HSE06 gives BeCd₃Se₄ (P-43m) an E_form of -0.76 eV/atom.

In experiments on NbO (NaCl type with ordered vacancies, Pm-3m), the formation enthalpy is -419.66 kJ/mol (single crystal, 298.15 K, emf equilibria). MS2 predicts that niobium monoxide (P-6m2) has an E_form of -1.61 eV/atom.